{"compound": "pristine C54-TiSi2(001)", "system": "reaction Ru(dmpd)2 → Ru(dmpd)* + dmpd* (with further changes of bonds; Ru(dmpd)2 = bis(2,4-dimethylpentadienyl)ruthenium), supercell area of 1.57 nm²", "method": "optB88-vdW//r2SCAN+rVV10", "remark": "not checked against measurements; other bonds change too; the slab has a lower form", "reaction energy to the adsorbed products relative to the separated reactants (annealed surface) [eV]": -3.49}
{"compound": "amorphous mixed oxide of indium, gallium and zinc in the atomic proportions 2:2:1", "system": "In atom (bonded to 6 O at 2.06 to 2.32 Å), defect-free quenched configuration #3", "method": "HSE06 on r2SCAN geometries", "remark": "such values missed their lab check, which had only other elements; a learned potential made the glass", "¹¹⁵In NQCC (C_Q) [MHz]": -279}
{"compound": "4H-SiC", "space_group": "P63mc", "system": "B on C's site next to N on C's site, in its lowest form at each charge", "method": "HSE06 hybrid DFT", "remark": "its two charges lie on unlike sites or axes; not checked against measurements", "(+1/0) CTL above the VBM [eV]": 0.29, "pressure coefficient of ε(+1/0) − EV [meV/GPa]": 2, "pressure coefficient of the (+1/0) transition level relative to the conduction band, as depth below the CBM [meV/GPa]": 1}
{"compound": "single gas-phase pair of neutral H and Kr atoms", "system": "lowest-energy state found, separate α and β spatial orbitals", "method": "scalar-relativistic r2SCAN", "⟨S²⟩ value at R = 2 Å": 0.75, "⟨S²⟩ value at R = 2.2 Å": 0.75, "⟨S²⟩ value at R = 2.4 Å": 0.75, "⟨S²⟩ value at R = 2.6 Å": 0.75}
{"compound": "gaseous Se(SiMe3)F", "system": "name: fluoro(trimethylsilyl)selenium", "method": "ωB97M-V//ωB97X-D3(BJ)", "remark": "not checked against measurements", "IP_vert [eV]": 8.80, "adiabatic ionization potential [eV]": 8.46, "VEA [eV]": 0.05, "adiabatic electron affinity (anion optimises to a rearranged structure) [eV]": 2.03, "vertical detachment energy of the rearranged anion [eV]": 3.76}
{"compound": "α-aluminum oxide", "system": "N atom occupying an O lattice site, charge +2, spin 1/2, about C1 symmetry, nucleus: O with 1 N at 1.44 Å and 3 Al at 1.86 to 2.15 Å, 1.44 Å from the atom with the most spin", "method": "HSE06 hybrid DFT", "isotropic part of the ¹⁷O hyperfine tensor [MHz]": -6.33, "¹⁷O dipolar hyperfine coupling T (A∥ = a_iso + 2T) [MHz]": -13.7, "¹⁷O NQCC [MHz]": -13.3, "EFG asymmetry parameter η": 0.37, "∫(ρ↑ − ρ↓) dV over the atom's Voronoi cell [electrons]": 0.060, "PAW-sphere s spin population of the atom [electrons]": 0.001}
{"compound": "bare Ir(111)", "system": "surface Ir atom (bonded to 9 Ir, and to C of the adsorbate; 0.1 Å above the adsorbate-free surface's top heavy atom; one of 2 alike) beside the adsorbed product of the step Ru(EtCp)2 → C14H17Ru* + H* (Ru(EtCp)2 dissociates at a C-H bond of an ethyl's CH3), coverage 0.98 per nm²", "method": "r2SCAN+rVV10", "remark": "the product may have lower forms", "minimum bond distance r_min(Ir–Ir) [angstrom]": 2.70, "longest Ir–Ir bond length [angstrom]": 2.77, "r(Ir_surf–C_ads) [angstrom]": 2.12}
{"compound": "WCl5 + CH3Cl abstraction channel of the gas-phase WCl6 + CH3 reaction", "method": "ωB97X-D3(BJ)", "internuclear separation of the reacting W–Cl bond in the first reactant [angstrom]": 2.27, "W-Cl Mayer BO (reacting bond, reactant 1)": 1.17, "W Hirshfeld charge (first reactant) [e]": 0.57}
{"compound": "amorphous SiO2 with 4.1 Si-CH3 groups/nm²", "system": "RuO4 adsorbed, supercell area of 1.45 nm²", "method": "transition-state theory on ωB97M-V//r2SCAN+rVV10", "remark": "not checked against measurements; a lower, reacted state exists; one patch of a glass that a learned potential made; the slab may have a lower form", "Arrhenius parameter Ea of molecular desorption at 250 °C [eV]": 0.43, "log10(k_des/s⁻¹) for molecular desorption at 150 °C": 10.1, "log10(k_des/s⁻¹) for molecular desorption at 250 °C": 11.1, "log10(k_des/s⁻¹) for molecular desorption at 350 °C": 11.7, "log10(k_des/s⁻¹) for molecular desorption at 450 °C": 12.2}
{"compound": "Ru2Si", "space_group": "Pnma", "system": "Ru on Si's site paired with one Si vacancy", "method": "RPBE", "remark": "the same calculation in r2SCAN missed its lab check on diffusion in compounds; its lowest form is Ru vacancy plus 2 × Ru on Si's site; a lower path may exist", "migration barrier along the a axis [eV]": 3.49, "activation energy for diffusion along a (formation + migration), stoichiometric crystal at 300 °C [eV]": 6.45, "activation energy for a-axis migration, measured from the lowest-lying metastable configuration on the path [eV]": 3.23, "transition-state energy for migration along the a axis, referenced to the unreconstructed defect [eV]": 2.95, "migration energy Em (∥ b) [eV]": 3.42, "Qb (formation plus migration), stoichiometric composition at 300 °C [eV]": 6.38}
{"compound": "Ca-doped polar orthorhombic Hf0.5Zr0.5O2 (Pca2₁) with Ca on 3.12% of cation sites and charge-compensating vacancies on 1.56% of O sites", "system": "(111)-oriented film at 0% epitaxial strain, biaxial, one Zr16Hf15CaO63 special quasirandom structure, uniform switching in which polar layers become spacers and vice versa", "method": "r2SCAN+rVV10", "remark": "this method missed its lab check; real films switch at far lower fields", "ideal coercive field from the steepest point of the switching energy profile, forward [MV/cm]": 10.5, "backward-switching intrinsic Ec, from the steepest gradient of the energy–polarization path [MV/cm]": 10.4}
{"compound": "Cu", "space_group": "Fm-3m", "system": "W on Cu's site next to a vacancy of Cu, in the lowest form on its migration path", "method": "RPBE", "remark": "a rival form or path lies close; the same calculation in PBEsol missed its lab check", "minimum principal component of the elastic dipole tensor (positive = expansive) [eV]": 0.6, "intermediate eigenvalue of the elastic dipole tensor (positive for lattice expansion) [eV]": 0.6, "P1 (elastic dipole principal values ordered P1 ≥ P2 ≥ P3, positive for dilatation of the crystal) [eV]": 1.0}
{"compound": "gas-phase reaction Nb(CH3O)5 → Nb(CH3O)4 + CH3O", "method": "RPBE//PBE0-D3(BJ)", "remark": "not checked against measurements", "molar reaction enthalpy at 298 K [kJ/mol]": 317.3}
{"compound": "Nb", "space_group": "Im-3m", "system": "W on Nb's site next to a vacancy of Nb, in the lowest form on its migration path", "method": "RPBE", "remark": "a rival form or path lies close; the same calculation in PBEsol missed its lab check", "minimum principal component of the elastic dipole tensor (positive = expansive) [eV]": -10.4, "intermediate eigenvalue of the elastic dipole tensor (positive for lattice expansion) [eV]": -10.4, "P1 (elastic dipole principal values ordered P1 ≥ P2 ≥ P3, positive for dilatation of the crystal) [eV]": -10.3}
{"compound": "Ga-substituted 3C-SiC (F-43m) at a doping level of 3.0×10²¹ atoms/cm³ (6.25% of C lattice positions)", "system": "neutral dopants on a regular lattice, r2SCAN cell of the dopant-free crystal, SOC off", "method": "HSE06 on r2SCAN geometries", "remark": "not checked against measurements; its carriers are neither clearly free nor bound", "energy shift on doping of the lowest component of the split conduction band minimum [eV]": -0.293, "Bloch spectral weight of the lowest-lying level of the split CB edge [%]": 30, "doping-induced energy shift of the second level from the bottom of the split CB edge manifold [eV]": 0.227, "unfolding weight of the second CBM sublevel in order of increasing energy [%]": 65}
{"compound": "hexagonal YAuSn", "space_group": "P63mc", "system": "geometry optimized at the r²SCAN level", "method": "LAK + Boltzmann transport with a constant mean free path", "remark": "the same calculation in r2SCAN missed its lab check; the mean Hall coefficient's sign depends on the scattering that is assumed", "ordinary low-field Hall coefficient RH for B ∥ a at 295 K (negative for electrons) [×10⁻¹⁰ m³/C]": -71.8, "ordinary Hall coefficient R0 in the low-field limit (T = 295 K, H ∥ c, negative for electrons) [×10⁻¹⁰ m³/C]": 43.7, "ordinary Hall coefficient R0 in the weak-field limit at 295 K, averaged over directions (negative for electron-like carriers) [×10⁻¹⁰ m³/C]": -33.3}
{"compound": "gaseous Al2Br6 in the saturated vapor over solid Al2Br6", "system": "molecular crystal, space group P21/c, 2 formula units per primitive cell", "method": "r2SCAN-D4//rev-vdW-DF2", "remark": "the same calculation in rev-vdW-DF2 missed its lab check on differences between like compounds; melting and decomposition are ignored; a very soft mode may overstate the entropy and pressure", "gas-phase mole fraction at the 1 Torr saturation temperature": 1}
{"compound": "dissociative (e,2e) reaction of gas-phase SnH(NH2)2 leading to neutral Sn(NH2)2 and the H⁺ ion", "method": "CCSD(T)//ωB97X-D3(BJ)", "remark": "not checked against measurements", "thermochemical threshold at 0 K [eV]": 14.61}
{"compound": "zinc(II) selenide", "system": "Br atom occupying a Se lattice site, atoms exchanged with reservoirs of the pure elements", "method": "r2SCAN with HSE06 band edges", "remark": "not checked against measurements", "formation energy with the Fermi level at midgap [eV]": 0.28, "lowest-formation-energy charge state at midgap [e]": 1}
{"compound": "orthorhombic calcium monosilicide", "space_group": "Cmcm", "system": "C interstitial defect", "method": "PBEsol + defect scattering theory", "remark": "not checked against measurements", "orientationally averaged specific residual resistivity (dilute limit) [μΩ cm per at.%]": 48.0}
{"compound": "CCC* → C2* + C* on Si-terminated CoSi2(111)", "method": "harmonic transition-state theory on RPBE//rev-vdW-DF2", "remark": "the surface itself rearranges", "log₁₀ of the forward rate constant kf (s⁻¹) at 200 °C": 3.8, "log₁₀ of the forward rate constant kf (s⁻¹) at 300 °C": 5.5, "log₁₀ of the forward rate constant kf (s⁻¹) at 400 °C": 6.6, "log10 kb (s⁻¹ per site, unit coverages) at 300 °C": 9.9}
{"compound": "a free-standing (112) film of 8 cation layers cut from tetragonal (P42/nmc) HfO2", "system": "indexed on a 3.6 × 3.6 × 5.2 Å cell, with 3 × (O added as a peroxide) on each face per 36 Å² cell", "method": "r2SCAN+rVV10", "remark": "not checked against measurements", "E_rel of the parent crystal (reference: bulk monoclinic P21/c) [meV per cation]": 127.8}
{"compound": "gas-phase reaction W(C2Me2)(CO)5 → W(C2Me2)(CO)4 + CO", "system": "C2Me2: 2-butyne", "method": "ωB97M(2)//PBE0-D3(BJ)", "remark": "this method missed its lab check", "bond dissociation enthalpy at 298 K [kJ/mol]": 81.1}
{"compound": "gaseous Mo(cod)(CO)4", "system": "cod: 1,5-cyclooctadiene", "method": "PBE0-D3(BJ)", "shortest Mo-C bond in the coordination sphere of the central atom [angstrom]": 1.975, "longest Mo-C bond length, centre to ligand [angstrom]": 2.438, "IAO net atomic charge on the central molybdenum atom [e]": 0.34, "Bader charge of the central Mo atom [e]": 1.27}
{"compound": "a-In-Zn-O (cation ratio In:Zn = 1:1)", "system": "O atom (neighbours Zn at 1.91 Å (which has 3 O), In at 2.24 Å (6 O), In at 2.26 Å (5 O), In at 2.43 Å (4 O); 2.39 Å from the defect) at an O vacancy (charge +1; the missing O was bonded to 1 In and 2 Zn; nearest metals Zn at 1.8 Å, In at 2.0 Å, Zn at 2.3 Å, Zn at 3.4 Å and Zn at 3.5 Å)", "method": "HSE06 on r2SCAN geometries", "remark": "a learned potential made the glass; this form is never the stable one in HSE06", "integrated s spin density within the atom's PAW sphere [electrons]": 0.006, "p spin population ρp inside the atom's PAW sphere [electrons]": 0.058}
{"compound": "gaseous GeMe3Cl", "system": "name: chlorotrimethylgermane", "method": "ωB97X-D3(BJ)", "E_ZPE [eV]": 3.046}
{"compound": "orthorhombic YNiGa2", "space_group": "Cmcm", "system": "r²SCAN geometry, a < c < b setting", "method": "HSE06 + Boltzmann transport with a constant mean free path", "remark": "the same calculation in r2SCAN missed its lab check; so anisotropic that a polycrystal's value can lie far from the mean", "nH(295 K) from the magnitude of the mean Hall coefficient [×10²² cm⁻³]": 2.09, "Hall mobility at 295 K normalized to a 1 nm mean free path [cm²/(V s)]": 1.73}
{"compound": "surface step RhF6* + AlH2* → RhF5* + AlH2F* on the Al/Rh-terminated (110) face of RhAl", "method": "rev-vdW-DF2", "remark": "this method puts whole depositions too far uphill", "reaction energy with each species adsorbed separately [eV]": -4.51}
{"compound": "gas-phase DEA reaction SiHF2I + e⁻ → SiHFI + F⁻", "method": "r2SCAN-D4//ωB97X-D3(BJ)", "remark": "not checked against measurements", "thermochemical threshold at 0 K [eV]": 3.21}
{"compound": "bare Ag(111)", "system": "etch step NF3(g) → F (on 3 Ag) + NF2 (near the surface, with no covalent bond to it) (NF3 breaking its N-F bond), 1.15 nm² cell", "method": "rev-vdW-DF2//r2SCAN+rVV10", "remark": "not checked against measurements", "reactant adsorption energy before reaction (negative means binding) [eV]": -0.11}
{"compound": "a-In-Ga-O (cation ratio In:Ga = 1:1)", "system": "O atom (bonded to 2 In and 1 Ga at 1.84 to 2.19 Å), defect-free quenched configuration #3", "method": "LAK on r2SCAN geometries", "remark": "such values missed their lab check; a learned potential made the glass; the sign means little, as η is near 1", "¹⁷O C_Q [MHz]": 4.74}
{"compound": "wurtzite BeO", "space_group": "P63mc", "system": "vacancy on Be's site, charge -2, no free-carrier scattering, 1e20 defects/cm³", "method": "PBEsol (partly with r2SCAN force constants) + T-matrix and Boltzmann transport", "remark": "the same calculation in r2SCAN missed its lab check on dopants that give free carriers; the defect's scattering is probably a little low; a lower structure may have been missed; this charge state may not be the stable one", "avg. phonon-defect relaxation rate 1/τ_def (f = 3 THz) [ns⁻¹]": 1.1, "avg. phonon-defect relaxation rate 1/τ_def (f = 4 THz) [ns⁻¹]": 3.5, "avg. phonon-defect relaxation rate 1/τ_def (f = 6 THz) [ns⁻¹]": 22, "avg. phonon-defect relaxation rate 1/τ_def (f = 8 THz) [ns⁻¹]": 110, "avg. phonon-defect relaxation rate 1/τ_def (f = 12 THz) [ns⁻¹]": 110, "avg. phonon-defect relaxation rate 1/τ_def (f = 16 THz) [ns⁻¹]": 120}